TASK run on interstitial C near the interface of amorphous HfO2 on amorphous In3GaZn2O8, 0.9 Å into the amorphous In3GaZn2O8 from interface 2, bonded to 3 O at charge +4, bonded to 1 In + 2 O at charge +2 (remark: one site in one model; a metastable level in HSE06; the glass itself may hold the carrier; includes a wider rearrangement of the stack; not converged with the cell's size; the same calculation in HSE06 missed its lab check) finished: E(+3/+2) − EV, with EV of amorphous In3GaZn2O8 = 1.34 eV